{"compound": "Mg4SbBr5", "space_group": "C2/m", "method": "r2SCAN+rVV10", "calculated Kane energy of the transition across the least direct gap [eV]": 0.36}
{"compound": "Sb2As2Se5I2", "space_group": "C2", "system": "gap: HSE06, wavelength: 589, thickness: 500", "method": "r2SCAN+rVV10", "calculated Kane energy of the transition across the least direct gap [eV]": 0.26}